Relaxed structures from a DFT study of Hf on Si's site near the interface of HfO2 on Si(001)

They can include metastable forms and reference structures, such as a clean host or a free molecule. Learned potentials proposed many of the starting structures, and made any amorphous part.

A periodic cell (H4Hf40O90Si103), relaxed in r2SCAN:
237
Lattice="10.8885 0 0 0 10.8885 0 -0.3885 -0.5417 31.6355" pbc="T T T"
O 1.307 4.176 0.28
Si 7.715 8.261 0.308
Si 0.37 10.414 0.304
Si 2.468 3.033 0.548
Si 0.074 5.208 0.643
Si 2.62 8.283 0.641
Si 5.729 10.797 0.625
Si 5.942 4.845 0.751
Si 7.584 3.057 0.868
Si 9.548 9.281 1.391
Si 1.291 1.287 1.68
Si 4.088 3.994 1.949
Si 6.748 6.744 1.882
Si 1.293 6.795 1.898
Si 4.106 9.559 1.888
Si 9.412 4.057 1.952
Si 6.967 1.184 2.189
Si 2.65 0.024 3.172
Si -0.039 2.659 3.155
Si 2.694 5.427 3.232
Si 5.316 8.067 3.224
Si 10.729 8.136 3.173
Si 5.391 2.571 3.323
Si 8.121 5.477 3.31
Hf 8.652 10.374 3.559
Si 1.28 4.067 4.521
Si 1.208 9.572 4.511
Si 6.674 4.096 4.604
Si 3.943 6.802 4.622
Si 6.52 9.461 4.642
Si 3.935 1.337 4.653
Si 9.495 1.585 4.698
Si 9.428 6.839 4.657
Si 10.801 5.424 5.931
Si 2.547 8.186 5.92
Si 5.267 -0.023 6.012
Si 10.763 0.03 5.953
Si 2.584 2.733 5.957
Si 8.02 2.792 6.018
Si 5.309 5.446 5.97
Si 8.012 8.186 5.975
Si 1.228 1.376 7.32
Si 6.668 1.351 7.327
Si 3.947 4.08 7.336
Si 9.409 4.127 7.332
Si 1.235 6.797 7.316
Si 6.67 6.81 7.326
Si 3.898 9.514 7.331
Si 9.389 9.544 7.321
Si 2.566 0.003 8.671
Si 8.021 -0.003 8.697
Si 5.304 2.708 8.691
Si 10.745 2.732 8.668
Si 2.588 5.442 8.699
Si 8.044 5.474 8.674
Si 5.279 8.155 8.666
Si 10.739 8.156 8.67
Si 3.911 1.347 10.041
Si 9.389 1.378 10.031
Si 6.684 4.105 10.006
Si 1.22 9.526 10.017
Si 6.623 9.515 10.039
Si 1.208 4.072 10.055
Si 3.959 6.795 10.058
Si 9.381 6.804 10.059
Si -0.123 0.014 11.362
Si 5.246 -0.017 11.402
Si 2.559 2.699 11.419
Si 8.036 2.766 11.366
Si 5.321 5.414 11.4
Si 10.74 5.434 11.423
Si 7.958 8.12 11.39
Si 2.577 8.17 11.38
Si 6.594 1.448 12.644
Si 9.36 9.525 12.613
Si 3.95 4.054 12.748
Si 1.256 6.791 12.742
Si 1.204 1.343 12.811
Si 9.378 4.079 12.808
Si 6.634 6.747 12.825
Si 3.892 9.502 12.803
Si 7.989 0.066 13.832
Si 10.694 8.164 13.968
Si 5.278 2.709 14.149
Si 2.653 5.431 14.112
Si 2.547 -0.017 14.205
Si -0.122 2.741 14.184
Si 8.001 5.38 14.219
Si 5.22 8.096 14.156
Si 6.679 9.607 15.16
Si 9.238 1.341 15.319
Si 9.47 6.778 15.416
Si 1.122 9.432 15.44
Si 1.313 4.106 15.526
Si 3.963 1.316 15.575
Si 6.598 4.032 15.623
Si 3.922 6.739 15.657
Si 8.1 8.342 16.434
Si 10.316 -0.284 16.553
Si 0.335 5.879 16.722
Si 1.979 7.631 16.671
Si 5.546 -0.01 16.756
Si 7.677 2.3 16.81
Si 2.904 2.969 16.898
Si 5.136 5.207 17.11
O 9.168 9.486 17.195
O 6.631 1.11 17.341
O 6.962 7.645 17.322
O 4.023 4.022 17.584
O 10.562 0.432 18.016
H 8.369 2.843 18.003
O 4.985 9.887 17.956
H 2.143 8.064 18.076
O -0.03 5.423 18.227
O 2.341 2.327 18.295
O 5.724 5.758 18.537
Hf 5.95 7.993 19.028
Hf 9.2 10.224 19.292
Hf 0.963 1.391 19.447
O 7.688 8.978 19.396
O 1.637 10.283 19.518
O 3.879 7.872 19.559
Hf 3.641 9.982 19.683
O 10.541 2.831 19.765
O 8.538 6.145 19.824
O 8.051 0.885 19.868
O 4.291 1.046 19.92
O 5.938 3.002 20.007
Hf 10.073 4.851 19.95
Hf 3.904 3.157 20.171
O 10.085 8.729 20.277
Hf 6.792 4.948 20.427
O 2.44 4.542 20.461
O 8.464 3.766 20.634
O 5.451 9.71 20.603
O 6.486 7.129 20.749
O 10.455 0.367 20.77
Hf 6.21 0.884 20.754
O 4.775 5.048 21.026
O 2.048 1.954 21.053
Hf 3.293 6.595 21.11
Hf 8.357 7.84 21.161
Hf 9.17 2.001 21.36
Hf 0.822 9.558 21.446
O 0.307 5.263 21.521
O 1.477 7.626 21.55
O 2.912 10.056 21.613
O 7.581 9.883 21.877
O 7.275 1.933 22.16
O 4.014 2.864 22.211
Hf 1.622 3.79 22.259
O 4.37 7.65 22.304
O 9.09 6.327 22.394
O -0.264 2.811 22.538
O 6.858 4.928 22.474
O 5.216 0.46 22.62
Hf 3.178 0.863 22.709
Hf 5.659 9.083 22.728
O 10.129 8.715 22.821
O 2.995 5.408 22.909
Hf 0.114 6.742 22.977
O 1.022 -0.292 23.25
Hf 4.979 4.506 23.203
O 7.379 7.953 23.247
O 9.176 0.758 23.385
O 2.001 2.235 23.653
Hf 8.58 9.74 23.701
O 0.815 5.017 24.03
Hf 7.782 5.991 24.001
Hf 0.171 1.459 24.063
Hf 6.76 1.484 24.074
O 1.599 7.692 24.305
O 5.966 3.236 24.375
O 6.611 10.349 24.427
O 3.277 -0.253 24.454
O 5.672 5.978 24.488
O 4.926 8.56 24.721
O 9.878 6.633 24.811
Hf 2.576 5.949 24.918
O 3.627 4.205 25.076
O 8.496 4.395 25.179
Hf 1.611 9.56 25.177
O 0.204 2.838 25.51
O 5.108 1.337 25.606
O 7.957 1.503 25.747
Hf 10.457 4.772 25.738
O 8.785 9.583 25.686
O 0.701 0.385 25.762
Hf 4.786 10.261 25.837
O 7.591 6.989 25.857
Hf 5.612 7.229 26.092
Hf 4.336 2.976 26.429
O 1.362 5.584 26.507
O 3.6 6.777 26.48
Hf 9.357 7.74 26.542
O 0.29 8.703 26.634
O 3.041 9.421 26.684
Hf 7.744 3.285 26.835
O 5.892 4.198 26.886
O 6.154 9.166 27.032
Hf 7.969 -0.128 27.285
Hf 0.438 1.811 27.332
O 2.451 2.676 27.338
O 9.732 3.36 27.327
O 9.87 5.97 27.49
O 9.786 0.468 27.829
O 4.443 0.299 27.967
O 7.103 1.714 28.021
Hf 2.239 6.559 28.079
O 5.954 6.75 28.126
O 8.876 8.863 28.196
O 1.399 0.186 28.481
Hf -0.118 9.683 28.613
Hf 3.03 9.861 28.621
O 4.689 2.935 28.719
O 7.794 4.343 28.712
O 3.618 5.255 28.735
Hf 5.807 4.882 28.887
O 1.593 8.37 28.868
Hf 10.022 4.585 29.009
O 6.94 -0.454 29.12
O 0.468 2.916 29.089
Hf 2.451 3.557 29.174
O 1.136 5.293 29.17
Hf 6.32 8.491 29.188
Hf 5.622 1.155 29.288
O 4.384 8.656 29.435
O 7.381 7.209 30.404
O 10.311 10.203 30.466
O 2.769 2.334 30.719
O 5.438 4.683 30.816
O 9.806 5.076 30.919
O 4.904 0.292 30.984
H 7.419 2.15 31.037
H 2.884 6.967 31.181
O 1.295 8.93 31.625
O 6.276 9.018 31.608

A periodic cell (H4Hf40O90Si103), relaxed in r2SCAN:
237
Lattice="10.8885 0 0 0 10.8885 0 -0.3885 -0.5417 31.6355" pbc="T T T"
O 1.499 9.393 0.088
O 1.149 4.106 0.293
Si 7.566 8.299 0.308
Si 0.218 10.389 0.349
Si 5.216 10.611 0.345
Si 2.376 3.05 0.561
Si 7.374 3.173 0.714
Si 5.78 5.003 0.731
Si 10.828 5.144 0.668
Si 2.422 8.174 0.689
Si 9.393 9.266 1.495
Si 1.195 1.268 1.696
Si 6.206 1.385 1.668
Si 3.923 4.142 1.938
Si 6.665 6.8 1.915
Si 3.914 9.448 1.93
Si 9.256 3.972 1.959
Si 1.111 6.736 1.965
Hf 8.386 0.463 2.677
Si 2.549 0.014 3.192
Si 10.702 2.576 3.218
Si 10.628 8.155 3.207
Si 5.16 2.71 3.296
Si 2.59 5.497 3.288
Si 8.044 5.479 3.302
Si 5.373 8.214 3.288
Si 6.858 9.745 4.391
Si 1.193 4.044 4.549
Si 1.155 9.538 4.538
Si 3.873 1.324 4.644
Si 6.629 4.079 4.585
Si 3.956 6.864 4.625
Si 9.366 6.832 4.663
Si 9.403 1.36 4.832
Si 5.361 -0.012 5.878
Si 10.757 5.439 5.941
Si 2.545 8.202 5.933
Si 7.988 8.269 5.897
Si 10.788 -0.032 6.038
Si 2.537 2.72 5.969
Si 8.001 2.79 6.016
Si 5.283 5.455 5.964
Si 6.638 1.364 7.317
Si 3.915 4.09 7.323
Si 9.382 4.136 7.335
Si 1.221 6.806 7.314
Si 6.662 6.867 7.269
Si 9.363 9.516 7.344
Si 3.956 9.555 7.259
Si 1.222 1.368 7.36
Si 8.025 5.518 8.643
Si 5.271 8.174 8.642
Si 2.616 0.014 8.653
Si 8.002 0.006 8.691
Si 5.285 2.726 8.682
Si 10.725 2.74 8.676
Si 2.567 5.45 8.698
Si 10.731 8.155 8.685
Si 9.372 1.385 10.03
Si 6.673 4.136 9.981
Si 3.949 6.815 10.041
Si 1.241 9.539 9.994
Si 6.612 9.524 10.035
Si 3.916 1.364 10.05
Si 1.193 4.081 10.059
Si 9.372 6.807 10.065
Si -0.113 0.026 11.345
Si 5.249 -0.004 11.407
Si 2.553 2.712 11.42
Si 8.026 2.792 11.352
Si 5.314 5.436 11.389
Si 10.732 5.442 11.43
Si 7.954 8.135 11.388
Si 2.576 8.183 11.377
Si 6.598 1.466 12.643
Si 9.369 9.538 12.604
Si 3.948 4.072 12.742
Si 1.254 6.805 12.741
Si 1.201 1.355 12.81
Si 9.372 4.089 12.81
Si 6.631 6.763 12.823
Si 3.892 9.516 12.805
Si 8.002 0.086 13.826
Si 10.696 8.179 13.971
Si 5.278 2.726 14.147
Si 2.655 5.447 14.113
Si 2.547 -0.003 14.207
Si -0.122 2.754 14.186
Si 8 5.397 14.22
Si 5.224 8.114 14.159
Si 6.69 9.627 15.158
Si 9.245 1.354 15.327
Si 9.474 6.793 15.421
Si 1.125 9.446 15.445
Si 1.317 4.121 15.528
Si 3.967 1.331 15.576
Si 6.6 4.048 15.623
Si 3.927 6.755 15.66
Si 8.108 8.363 16.438
Si 10.324 -0.268 16.567
Si 0.34 5.891 16.731
Si 1.984 7.646 16.677
Si 5.554 0.008 16.759
Si 7.681 2.318 16.811
Si 2.911 2.985 16.903
Si 5.144 5.224 17.115
O 9.176 9.503 17.205
O 6.634 1.13 17.344
O 6.967 7.666 17.322
O 4.031 4.039 17.587
O 10.575 0.443 18.031
H 8.373 2.864 18.005
O 4.997 9.906 17.96
H 2.154 8.079 18.081
O -0.018 5.434 18.238
O 2.349 2.344 18.3
O 5.737 5.772 18.541
Hf 5.968 8.009 19.037
Hf 9.215 10.239 19.313
O 7.711 8.983 19.403
Hf 0.981 1.406 19.461
O 1.658 10.302 19.534
O 3.899 7.894 19.571
Hf 3.662 10.002 19.697
O 10.56 2.847 19.781
O 8.562 6.154 19.842
O 8.067 0.904 19.883
O 4.307 1.068 19.927
O 5.958 3.017 20.023
Hf 10.1 4.865 19.972
Hf 3.92 3.177 20.185
O 10.105 8.748 20.302
Hf 6.817 4.963 20.44
O 2.463 4.563 20.475
O 5.48 9.736 20.611
O 8.488 3.779 20.651
O 10.472 0.385 20.785
Hf 6.225 0.916 20.766
O 6.507 7.139 20.753
O 4.799 5.065 21.04
O 2.066 1.973 21.069
Hf 3.319 6.62 21.128
Hf 8.376 7.853 21.176
Hf 9.192 2.016 21.381
O 0.337 5.281 21.544
Hf 0.844 9.583 21.471
O 1.505 7.649 21.57
O 2.937 10.072 21.627
O 7.626 9.887 21.881
O 7.295 1.946 22.183
O 4.027 2.886 22.223
Hf 1.652 3.812 22.281
O 4.405 7.67 22.316
O 9.129 6.345 22.412
O 6.889 4.936 22.487
O 5.231 0.477 22.632
O -0.241 2.832 22.556
Hf 3.189 0.876 22.729
Hf 5.693 9.109 22.735
O 3.019 5.438 22.926
O 10.172 8.736 22.854
Hf 0.152 6.766 22.999
Hf 4.999 4.528 23.207
O 7.408 7.957 23.246
O 1.051 -0.241 23.254
O 9.201 0.777 23.41
O 2.029 2.263 23.678
Hf 8.607 9.757 23.719
Hf 7.832 5.997 24.013
Hf 0.195 1.488 24.085
Hf 6.776 1.487 24.097
O 0.85 5.04 24.064
O 1.628 7.726 24.332
O 5.952 3.237 24.39
O 6.654 10.353 24.414
O 3.286 -0.244 24.472
O 5.725 5.981 24.499
O 4.953 8.586 24.727
O 9.925 6.649 24.839
Hf 2.599 5.991 24.951
O 3.653 4.242 25.079
O 8.535 4.412 25.235
Hf 1.632 9.581 25.238
O 0.24 2.867 25.541
O 5.119 1.326 25.593
O 8.815 9.61 25.712
O 0.713 0.412 25.787
O 7.971 1.504 25.783
Hf 10.515 4.811 25.78
O 7.643 7.037 25.83
Hf 4.755 10.264 25.872
Hf 5.664 7.248 26.067
Hf 4.376 2.993 26.386
O 3.664 6.824 26.473
O 1.412 5.67 26.564
Hf 9.393 7.762 26.568
O 0.31 8.734 26.681
O 3.023 9.478 26.747
Hf 7.808 3.266 26.874
O 5.944 4.142 26.911
O 6.186 9.167 27.046
Hf 7.992 -0.162 27.329
O 2.515 2.685 27.343
Hf 0.477 1.828 27.355
O 9.789 3.39 27.375
O 9.89 5.996 27.526
O 4.476 0.287 27.922
O 9.799 0.508 27.857
O 7.077 1.664 28.049
Hf 2.402 6.676 28.141
O 6.107 6.688 28.067
O 8.898 8.9 28.21
O 1.425 0.215 28.518
Hf -0.088 9.715 28.65
O 3.703 5.242 28.653
O 4.734 2.916 28.807
O 7.829 4.297 28.759
Hf 3.072 9.908 28.783
Hf 5.87 4.864 28.893
Hf 10.13 4.63 29.033
O 1.58 8.449 28.963
O 0.547 2.969 29.1
O 4.23 8.272 29.111
Hf 6.227 8.429 29.138
Hf 2.526 3.599 29.165
O 1.236 5.364 29.203
O 6.884 10.38 29.199
Hf 5.604 1.118 29.274
O 7.341 7.258 30.413
O 4.283 -0.216 30.526
O 10.247 10.227 30.497
O 2.765 2.407 30.773
O 5.318 4.869 30.807
H 7.296 2.352 30.882
O 9.747 5.084 30.931
H 2.725 6.928 31.207
O 5.996 8.949 31.531

A periodic cell (H4Hf40O90Si103, charge +2), relaxed in r2SCAN:
237
Lattice="10.8885 0 0 0 10.8885 0 -0.3885 -0.5417 31.6355" pbc="T T T"
O 1.575 9.45 0.107
O 6.614 9.613 0.076
O 1.221 4.137 0.296
Si 7.687 8.35 0.347
Si 0.212 10.317 0.324
Si 2.412 3.039 0.538
Si 0.014 5.187 0.629
Si 5.551 10.786 0.551
Si 5.884 4.923 0.747
Si 2.545 8.24 0.661
Si 7.512 3.08 0.847
Si 9.428 9.31 1.633
Si 1.238 1.3 1.705
Si 4.011 4.059 1.926
Si 1.223 6.77 1.915
Si 6.765 6.773 1.889
Si 4.026 9.548 1.895
Si 9.38 4.025 1.992
Si 6.589 1.281 2.14
Hf 9.139 0.964 2.205
Si 2.597 0.014 3.198
Si 2.671 5.475 3.237
Si 5.356 8.134 3.211
Si 10.752 8.15 3.211
Si -0.011 2.686 3.301
Si 8.096 5.474 3.336
Si 5.251 2.721 3.37
Si 1.32 4.115 4.618
Si 6.68 4.101 4.64
Si 3.974 6.825 4.638
Si 9.457 6.824 4.65
Si 1.221 9.54 4.559
Si 3.893 1.346 4.656
Si 9.391 1.294 4.714
Si 6.583 9.419 4.721
Si 2.587 8.191 5.944
Si 5.327 0.036 5.974
Si 10.811 -0.015 6.007
Si 2.595 2.731 6.018
Si 8.06 2.748 5.987
Si 10.812 5.449 5.976
Si 5.328 5.466 5.992
Si 8.121 8.215 5.977
Si 6.703 1.372 7.349
Si 9.432 4.101 7.324
Si 1.266 6.812 7.346
Si 6.682 6.85 7.321
Si 3.956 9.518 7.319
Si 1.235 1.377 7.359
Si 3.968 4.099 7.361
Si 9.429 9.552 7.384
Si 8.077 5.484 8.649
Si 2.619 0.02 8.669
Si 8.039 0.004 8.726
Si 5.331 2.727 8.705
Si 10.763 2.739 8.698
Si 2.609 5.452 8.725
Si 5.316 8.181 8.684
Si 10.776 8.159 8.711
Si 6.707 4.131 10.004
Si 1.27 9.535 10.025
Si 3.944 1.36 10.055
Si 9.409 1.387 10.053
Si 1.229 4.079 10.076
Si 3.984 6.811 10.068
Si 9.406 6.796 10.067
Si 6.649 9.526 10.068
Si -0.085 0.025 11.366
Si 5.269 -0.007 11.42
Si 2.586 2.706 11.43
Si 8.06 2.787 11.373
Si -0.126 5.437 11.441
Si 5.347 5.43 11.406
Si 7.985 8.117 11.399
Si 2.608 8.18 11.396
Si 6.614 1.465 12.649
Si 9.395 9.524 12.61
Si 1.23 1.352 12.822
Si 3.976 4.066 12.752
Si 9.399 4.087 12.823
Si 1.28 6.799 12.751
Si 6.659 6.753 12.838
Si 3.916 9.512 12.819
Si 8.02 0.076 13.821
Si -0.17 8.17 13.977
Si 2.676 5.438 14.117
Si 2.568 -0.011 14.215
Si -0.1 2.746 14.192
Si 5.299 2.72 14.157
Si 8.021 5.384 14.231
Si 5.243 8.103 14.163
Si 6.704 9.618 15.152
Si 9.258 1.345 15.319
Si 9.49 6.784 15.421
Si 1.144 9.438 15.447
Si 1.334 4.114 15.527
Si 3.983 1.324 15.577
Si 6.619 4.036 15.632
Si 3.943 6.746 15.662
Si 8.113 8.345 16.432
Si 10.331 -0.282 16.553
Si 0.355 5.884 16.726
Si 1.999 7.637 16.676
Si 5.562 -0.007 16.755
Si 7.696 2.3 16.816
Si 2.918 2.972 16.903
Si 5.15 5.21 17.112
O 9.184 9.487 17.187
O 6.648 1.11 17.338
O 6.962 7.652 17.304
O 4.035 4.028 17.579
O 4.993 9.887 17.944
O 10.57 0.436 18.011
H 8.395 2.839 18.006
H 2.163 8.075 18.078
O -0.013 5.417 18.224
O 2.355 2.324 18.294
O 5.741 5.76 18.536
Hf 5.959 7.987 19.027
Hf 9.211 10.217 19.287
Hf 0.973 1.383 19.445
O 7.701 8.967 19.387
O 1.64 10.272 19.508
O 3.885 7.858 19.551
Hf 3.641 9.967 19.673
O 10.551 2.823 19.766
O 8.543 6.137 19.813
O 8.058 0.875 19.859
O 4.294 1.03 19.917
Hf 10.079 4.842 19.943
O 5.944 2.992 19.985
Hf 3.914 3.142 20.166
O 10.098 8.717 20.262
Hf 6.797 4.938 20.417
O 2.445 4.522 20.46
O 8.469 3.757 20.623
O 5.457 9.693 20.588
Hf 6.215 0.867 20.738
O 10.461 0.357 20.766
O 6.493 7.126 20.752
O 4.78 5.03 21.021
O 2.058 1.938 21.055
Hf 3.293 6.575 21.098
Hf 8.373 7.826 21.147
Hf 9.171 1.993 21.349
Hf 0.824 9.541 21.436
O 0.312 5.246 21.517
O 1.479 7.61 21.552
O 2.911 10.044 21.605
O 7.582 9.868 21.869
O 7.269 1.926 22.141
O 4.036 2.836 22.208
Hf 1.621 3.771 22.251
O 4.368 7.631 22.292
O 9.092 6.304 22.384
O -0.262 2.793 22.538
O 6.859 4.911 22.465
O 5.225 0.433 22.615
Hf 3.186 0.848 22.696
Hf 5.664 9.054 22.701
O 10.119 8.69 22.802
O 2.999 5.386 22.904
Hf 0.114 6.725 22.968
Hf 4.985 4.478 23.191
O 7.383 7.935 23.245
O 1.005 -0.325 23.255
O 9.166 0.747 23.378
O 2.003 2.208 23.649
Hf 8.58 9.725 23.686
Hf 6.752 1.463 24.044
O 0.815 4.996 24.026
Hf 7.779 5.977 23.982
Hf 0.17 1.436 24.051
O 1.588 7.668 24.317
O 3.26 -0.292 24.442
O 6.003 3.231 24.385
O 6.611 10.328 24.435
O 5.661 5.956 24.477
O 4.923 8.532 24.706
O 9.876 6.616 24.807
Hf 2.572 5.923 24.906
O 3.619 4.17 25.057
O 8.496 4.381 25.166
Hf 1.603 9.541 25.167
O 5.074 1.32 25.541
O 0.192 2.81 25.508
O 7.952 1.478 25.734
Hf 10.453 4.749 25.722
O 8.802 9.564 25.676
O 0.688 0.358 25.769
Hf 4.783 10.239 25.799
O 7.579 6.962 25.852
Hf 5.597 7.202 26.067
Hf 4.308 2.939 26.398
O 1.354 5.55 26.503
O 3.595 6.74 26.484
Hf 9.34 7.712 26.527
O 0.285 8.674 26.682
O 3.037 9.378 26.674
Hf 7.719 3.267 26.783
O 5.854 4.169 26.877
O 6.162 9.151 27.017
Hf 7.96 -0.144 27.251
Hf 0.414 1.783 27.32
O 2.429 2.65 27.327
O 9.701 3.329 27.322
O 9.857 5.941 27.483
O 9.772 0.435 27.839
O 4.418 0.295 27.898
O 7.059 1.7 27.981
Hf 2.21 6.541 28.066
O 5.967 6.719 28.121
O 8.841 8.833 28.185
O 1.382 0.148 28.505
Hf -0.132 9.644 28.595
Hf 3.03 9.832 28.599
O 4.654 2.921 28.734
O 7.764 4.32 28.7
O 3.588 5.248 28.747
Hf 5.781 4.852 28.85
O 1.603 8.349 28.914
Hf 9.988 4.556 28.985
O 6.93 -0.453 29.118
O 0.445 2.897 29.083
Hf 2.425 3.546 29.147
Hf 6.356 8.482 29.117
Hf 5.582 1.13 29.221
O 1.105 5.275 29.175
O 4.429 8.674 29.425
O 7.433 7.327 30.455
O 10.205 10.114 30.488
O 2.728 2.348 30.733
O 5.438 4.712 30.818
O 4.765 0.258 30.902
O 9.729 5.033 30.924
H 7.396 2.172 31.033
H 2.818 6.999 31.163

A periodic cell (H4Hf40O90Si103, charge +1, net moment 1 μB), relaxed in r2SCAN:
237
Lattice="10.8885 0 0 0 10.8885 0 -0.3885 -0.5417 31.6355" pbc="T T T"
O 1.683 9.486 0.006
O 6.721 9.6 0.051
O 1.339 4.178 0.277
Si 7.734 8.277 0.325
Si 0.367 10.426 0.303
Si 2.489 3.021 0.535
Si 0.108 5.217 0.623
Si 2.668 8.326 0.625
Si 5.828 10.845 0.703
Si 5.996 4.807 0.756
Si 7.662 3.03 0.938
Si 9.557 9.302 1.438
Si 1.293 1.298 1.67
Si 4.13 3.957 1.938
Si 6.756 6.744 1.872
Si 1.366 6.789 1.857
Si 4.137 9.61 1.89
Si 9.453 4.106 1.977
Si 7.089 1.166 2.332
Si -0.015 2.681 3.147
Si 2.655 0.051 3.167
Si 2.733 5.408 3.215
Si 5.323 8.08 3.209
Si 10.794 8.093 3.15
Si 8.129 5.505 3.317
Si 5.437 2.563 3.354
Hf 8.863 10.158 3.781
Si 1.29 4.092 4.526
Si 1.203 9.591 4.492
Si 9.418 1.625 4.606
Si 6.67 4.139 4.614
Si 3.936 6.825 4.609
Si 6.522 9.513 4.596
Si 3.934 1.36 4.658
Si 9.438 6.867 4.653
Si 10.731 0.048 5.933
Si 10.808 5.447 5.932
Si 2.533 8.198 5.918
Si 5.262 -0.009 6.007
Si 2.588 2.761 5.958
Si 8.005 2.816 6.017
Si 5.291 5.475 5.97
Si 8.005 8.21 5.972
Si 1.204 1.415 7.294
Si 6.657 1.369 7.321
Si 3.941 4.106 7.341
Si 9.41 4.147 7.322
Si 1.229 6.817 7.319
Si 6.651 6.832 7.32
Si 3.888 9.527 7.319
Si 9.369 9.572 7.321
Si 2.541 0.017 8.645
Si 8.004 0.021 8.701
Si 5.293 2.728 8.687
Si 10.73 2.751 8.668
Si 2.578 5.46 8.704
Si 8.034 5.49 8.659
Si 5.266 8.176 8.666
Si 10.73 8.173 8.666
Si 3.887 1.367 10.023
Si 9.376 1.398 10.031
Si 6.672 4.125 9.998
Si 9.364 6.822 10.05
Si 1.205 9.548 10.009
Si 6.607 9.534 10.038
Si 1.195 4.09 10.053
Si 3.948 6.814 10.058
Si -0.136 0.032 11.359
Si 5.222 0.001 11.391
Si 2.544 2.715 11.415
Si 8.023 2.787 11.362
Si 5.309 5.43 11.397
Si 10.724 5.45 11.416
Si 7.941 8.134 11.385
Si 2.562 8.188 11.374
Si 6.575 1.466 12.633
Si 9.346 9.539 12.606
Si 3.937 4.069 12.742
Si 1.24 6.807 12.735
Si 1.189 1.36 12.808
Si 9.363 4.097 12.805
Si 6.62 6.762 12.823
Si 3.875 9.52 12.798
Si 7.97 0.081 13.821
Si 10.678 8.177 13.964
Si 5.263 2.723 14.145
Si 2.638 5.446 14.106
Si 5.203 8.111 14.149
Si 2.531 -0.002 14.201
Si -0.138 2.756 14.18
Si 7.985 5.394 14.217
Si 6.663 9.621 15.151
Si 9.221 1.353 15.311
Si 9.456 6.791 15.413
Si 1.107 9.444 15.434
Si 1.299 4.12 15.519
Si 3.949 1.328 15.569
Si 6.584 4.043 15.619
Si 3.908 6.752 15.651
Si 8.081 8.353 16.428
Si 10.298 -0.273 16.547
Si 0.322 5.89 16.718
Si 1.965 7.645 16.666
Si 5.53 0 16.752
Si 7.661 2.31 16.807
Si 2.888 2.979 16.893
Si 5.121 5.218 17.105
O 9.15 9.496 17.184
O 6.614 1.12 17.332
O 6.938 7.657 17.308
O 4.007 4.034 17.572
O 4.968 9.894 17.946
O 10.547 0.438 18.009
H 8.356 2.851 18
H 2.133 8.081 18.069
O -0.043 5.426 18.22
O 2.328 2.331 18.286
O 5.712 5.765 18.532
Hf 5.939 7.994 19.029
Hf 9.189 10.223 19.288
Hf 0.953 1.39 19.442
O 7.681 8.973 19.39
O 1.623 10.281 19.509
O 3.866 7.869 19.553
Hf 3.627 9.979 19.676
O 10.529 2.83 19.761
O 8.523 6.143 19.817
O 8.038 0.881 19.863
O 4.276 1.043 19.917
Hf 10.06 4.849 19.943
O 5.927 3 19.996
Hf 3.894 3.155 20.168
O 10.077 8.725 20.268
Hf 6.78 4.946 20.424
O 2.429 4.538 20.457
O 8.452 3.763 20.627
O 5.442 9.707 20.593
Hf 6.196 0.884 20.747
O 10.443 0.365 20.765
O 6.475 7.13 20.752
O 2.038 1.951 21.048
O 4.764 5.042 21.023
Hf 3.28 6.588 21.103
Hf 8.352 7.836 21.156
Hf 9.157 2 21.352
Hf 0.809 9.551 21.438
O 0.294 5.256 21.515
O 1.464 7.62 21.547
O 2.897 10.053 21.605
O 7.573 9.87 21.873
O 7.261 1.931 22.153
O 4.01 2.852 22.205
Hf 1.607 3.782 22.252
O 4.354 7.646 22.298
O 9.076 6.317 22.388
O 10.611 2.802 22.535
O 6.845 4.917 22.472
O 5.21 0.451 22.616
Hf 3.171 0.857 22.7
Hf 5.651 9.07 22.715
O 10.113 8.704 22.811
O 2.985 5.397 22.904
Hf 0.101 6.734 22.971
O 1.004 -0.309 23.25
Hf 4.967 4.492 23.199
O 7.369 7.944 23.251
O 9.155 0.753 23.389
O 1.989 2.223 23.644
Hf 8.569 9.729 23.697
O 0.802 5.007 24.023
Hf 7.767 5.983 23.995
Hf 0.16 1.448 24.055
Hf 6.754 1.474 24.065
O 1.584 7.68 24.306
O 3.267 -0.267 24.445
O 5.955 3.223 24.38
O 6.599 10.34 24.427
O 5.658 5.965 24.485
O 4.922 8.542 24.716
O 9.864 6.624 24.807
Hf 2.563 5.934 24.91
O 3.614 4.19 25.068
O 8.484 4.384 25.172
Hf 1.601 9.551 25.165
O 0.191 2.824 25.504
O 5.1 1.323 25.608
Hf 10.444 4.759 25.727
O 8.773 9.572 25.685
O 0.691 0.373 25.76
O 7.943 1.492 25.753
Hf 4.785 10.245 25.819
O 7.575 6.97 25.866
Hf 5.596 7.211 26.09
Hf 4.328 2.964 26.419
O 1.349 5.556 26.499
O 3.586 6.753 26.483
Hf 9.342 7.727 26.536
O 0.28 8.693 26.644
O 3.042 9.398 26.668
Hf 7.73 3.281 26.824
O 5.877 4.198 26.882
O 6.138 9.155 27.036
Hf 7.961 -0.128 27.278
Hf 0.427 1.798 27.323
O 2.439 2.665 27.33
O 9.718 3.344 27.322
O 9.865 5.956 27.486
O 9.78 0.451 27.83
O 4.425 0.3 27.99
O 7.092 1.719 28.028
Hf 2.213 6.531 28.071
O 5.921 6.748 28.142
O 8.861 8.848 28.196
O 1.39 0.164 28.48
Hf -0.13 9.663 28.603
Hf 3.016 9.841 28.593
O 4.676 2.932 28.712
O 7.785 4.345 28.703
O 3.601 5.249 28.762
Hf 5.79 4.867 28.878
O 1.596 8.342 28.873
Hf 10.006 4.568 28.996
O 6.937 -0.452 29.116
O 0.456 2.896 29.087
Hf 2.441 3.537 29.166
O 1.12 5.268 29.169
Hf 6.324 8.497 29.17
Hf 5.62 1.154 29.292
O 4.413 8.745 29.505
O 7.387 7.243 30.423
O 10.293 10.18 30.47
O 2.774 2.299 30.707
O 5.493 4.621 30.822
O 9.809 5.066 30.918
O 5.062 0.418 31.114
H 7.548 2.088 31.137
H 2.936 7.022 31.163
